First-principles data

| compound | symmetry | system | theory | remark | surface formation energy [J m⁻²] |
|---|---|---|---|---|---|
| PbCs$_6$Se$_4$(21$\bar{3}$0) slab | No. 186 | - | r2SCAN+rVV10 | - | 0.27 |
| ScZr2N3 | P-3m1 | (10-12) surface | r2SCAN | - | 1.55 |
| ZrPdSb | Pnma | (210) surface | PBEsol | - | 1.16 |
| Li2SiS3 | Cc | (110) surface, another cut | r2SCAN+rVV10 | - | 0.56 |
| Bi$_2$MnSc$_6$(11$\bar{2}$0) slab | No. 189 | no spin | PBEsol | - | 1.10 |
| PdAsSe(100) slab | No. 198 | - | r2SCAN | - | 0.48 |
| Cr$_3$Mo(201) slab | No. 63 | no spin | LDA | - | 3.60 |
| InZnAgTe$_3$(51$\bar{2}$) slab | No. 8 | - | r2SCAN | - | 0.29 |
| InHgNa(0001) slab | No. 187 | - | r2SCAN | - | 0.37 |
| Sc$_2$SiS(010) slab | No. 63 | - | r2SCAN | - | 0.55 |
| Li4BiFeTe2O12 | P1 | (111) surface | r2SCAN | may be polar | 1.02 |
| SrCa2Zn2 | Cmmm | (010) surface | r2SCAN | - | 0.44 |
| AuRhBa$_2$(001) slab | No. 38 | - | r2SCAN+rVV10 | - | 0.46 |
| Ti5InAl4 | P4/mmm | (001) surface | r2SCAN | - | 1.74 |
| PtSiSb(100) slab | No. 61 | - | r2SCAN | - | 1.29 |
| BeCu$_4$Nd(11$\bar{2}$1) slab | No. 187 | - | r2SCAN | - | 1.41 |